When the gas-phase dissociation Si(NMe2)3(OMe) → Si(NMe2)2(OMe) + NMe2 is calculated with B2GP-PLYP-D3(BJ)//ωB97X-D3(BJ) (remark: not checked against measurements), the bond dissociation energy at 0 K is 4.27 eV. When the reaction [C6H18NSi2]* + Ru(EtCp)2 → EtCp* + [C6H18NSi2]Ru(EtCp) (Ru(EtCp)2 = bis(ethylcyclopentadienyl)ruthenium) at a full inhibitor layer of hexamethyldisilazane (bound by SiMe3(NHSiMe3) → Si2C6H18N* + ½ H2; 1.7 per nm²) on bare (100) face of TiN (1.78 nm² supercell, gas pressure 10 Pa) is calculated with transition-state theory on optB88-vdW//r²SCAN+rVV10 (remark: not checked against measurements; from a constrained structure, not a true saddle; its electronic state is in doubt; with estimated vibrations), the log k (base 10, k in s⁻¹) for the surface reaction from the adsorbed state at 250 °C is -46.5. When the reaction O-Hf(NEtMe)3* + HCOOH → O-Hf(NEtMe)2(O2CH)* + HNEtMe (co-reactant's ligand exchange; following O-H* + Hf(NEtMe)4 → O-Hf(NEtMe)3* + HNEtMe; the grafted Hf is bonded to one O and one OH of the surface) on hydroxylated α-cristobalite SiO2(101) with 4.9 single silanols per nm² (1.63 nm² surface cell) is calculated with HSE06-D3(BJ)//r²SCAN+rVV10 (remark: r2SCAN+rVV10 missed its lab check on barriers; a higher saddle may lie on the way; a lower path may exist; includes a rearrangement after desorption; the saddle may be that of another motion), the overall energy barrier including desorption (largest rise from any state to a later one) is 0.54 eV. When Al substitutional at the Mo site of freestanding single-layer 2H-MoS2 is calculated with HSE06 hybrid DFT (remark: the spin is unsure; such sites, shapes and spins missed their lab check), the spin magnetic moment per supercell, charge state +1 is 2 Bohr magnetons, the spin magnetic moment per supercell, charge state 0 is 3 Bohr magnetons and the spin magnetic moment per supercell, charge state -1 is 2 Bohr magnetons. When [VO3F]²⁻ dissolved in water (tetrahedral, S = 0) is calculated with B3LYP-D4/C-PCM with no outer waters, the highest harmonic vibrational frequency is 901 cm⁻¹. When polar orthorhombic (Pca21) Hf0.5Zr0.5O2 with Gd on 12.5% of the cation sites and Nb on 12.5% of the cation sites (stress-free, one quasi-random Hf12Zr12Gd4Nb4O64 cell) is calculated with r²SCAN+rVV10, the V/N_cation is 34.10 Å3 and the average anion off-centering along the polar direction, relative to the fluorite sites is 0.285 Å. We ran HSE06-D3(BJ) on r²SCAN+rVV10 geometries on an α-In2Se3 homobilayer (both tetrahedrally coordinated sides at the interface) switching from AcBbA BcCaB to AcBbA CaAbC by interlayer sliding (with +1% biaxial strain applied, stacking notation starts at the bottom, capitals mark anions) (remark: not checked against measurements; a layer's own planes slip at some shifts, so it may keep its form only by symmetry) and found that its change in the electrostatic potential step (top vacuum minus bottom vacuum) is -12.5 mV and its 2D switchable OOP polarization (half the absolute change in dipole moment per area) is 0.055 pC/m. When HCHO adsorbed on Si-terminated CoSi2(111) is calculated with r²SCAN+rVV10//rev-vdW-DF2 (remark: the same calculation in rev-vdW-DF2 missed its lab check), the adsorbate binding energy (negative = attractive) is -1.49 eV and the formation energy relative to CH4(g), H2O(g) and H2(g) is 1.12 eV. We ran HSE06 on r²SCAN geometries on an O atom (bonded to 3 In and 1 Ga; 3.53 Å from the defect) at interstitial H (charge -1; as H on metal; nearest metals In at 1.8 Å, In at 2.1 Å, In at 2.8 Å, In at 2.8 Å and In at 2.8 Å) in In-Ga-Zn oxide (amorphous, 10:1:1 metal atomic ratio) (remark: such values missed their lab check; a learned potential made the glass; usually not the lowest form at this charge) and found that its C_Q(¹⁷O) is 2.33 MHz. When the reaction CHNH2* → CNH2* + H* on Mo(321) is calculated with rev-vdW-DF2 (remark: not checked against measurements), the reaction energy relative to isolated adsorbed species, without coadsorbate interactions is -0.78 eV. We ran transition-state theory on r²SCAN+rVV10 on 1-hexene adsorbed on bare (111) face of copper (0.88 nm² supercell, gas pressure 10 Pa) and found that its log10 of the equilibrium fractional coverage of the molecular (non-dissociated) precursor state at 250 °C, ignoring its reactions is -4.5. When the gas-phase dissociative electron attachment e⁻ + C2H2 → C2H⁻ + H (parent molecule: acetylene) is calculated with PBE0-D3(BJ)//ωB97X-D3(BJ) (remark: not checked against measurements), the thermochemical threshold at 0 K is 2.70 eV. We ran LAK on r²SCAN geometries on a Zn atom (bonded to 4 O; to 5 O without the defect; 2.31 Å from the defect) at an O vacancy holding two H (charge +2; as one H on metal and a hydroxyl; the missing O was bonded to 1 In, 1 Ga and 2 Zn; nearest metals Ga at 1.7 Å, Zn at 2.1 Å, Zn at 2.3 Å, In at 2.8 Å and Ga at 3.5 Å) in In-Ga-Zn oxide (amorphous, 1:3:2 metal atomic ratio) (remark: such values missed their lab check; a learned potential made the glass) and found that its nuclear quadrupole coupling constant C_Q of ⁶⁷Zn is 27.2 MHz. We ran PBEsol ΔSCF on HSE06 geometries on a C atom (bonded to 1 H at 1.08 Å and 3 Si at 1.86 to 1.88 Å; bonded to the added H; 3.9 Å into the 4H-SiC from the interface at the Si face (0001) of 4H-SiC) (the lower in binding energy of 2 such) at a Si vacancy with added 4 H (charge 0; 3.2 Å into the 4H-SiC from the interface at the Si face (0001) of 4H-SiC) in a stack of 4H-SiC with SiO2 films on its polar faces (remark: atoms' shifts narrowly missed their lab check; one small model of the interface) and found that its C 1s binding energy shift with respect to the average in the interior of defect-free 4H-SiC is 0.02 eV, its initial-state contribution to the C 1s core-level shift relative to the mean line position inside defect-free 4H-SiC is -0.25 eV and its core-hole screening component of the carbon 1s XPS shift from the mean peak position inside the 4H-SiC without the defect is 0.27 eV. We ran r²SCAN+rVV10 on 2L MoSe2 (R-type, AbA BcB → AbA CaC sliding) (site order: bottom to top, uppercase = anion) (remark: not checked against measurements) and found that its shear-type domain boundary energy (Frenkel-Kontorova) is 0.870 eV/nm, its EDW (tensile wall, FK model) is 1.404 eV/nm and its tensile domain wall width (Frenkel-Kontorova model) is 6.55 nm. We ran ωB97M-V/SMD//B3LYP-D4 on the aqueous cleavage of the Si-O bond of Si(CH3)3-OSi(OH)3 (a cluster model of a silylated oxide or low-k film) by HF2⁻ with NH4⁺ (reactants plus 3 explicit H2O, preformed etchant complex conc. 1 M, direct non-adduct route) (remark: this method missed its lab check) and found that its relative Gibbs energy of the pre-reactive complex (25 °C, separated reactants as zero) is 14.5 kJ/mol, its Gibbs free energy of the transition state (Si–F formation, Si–O cleavage and H transfer) relative to the separated reactants at 25 °C is 77.3 kJ/mol and its free energy of the product complex with respect to the isolated reactants at 25 °C is 16.7 kJ/mol.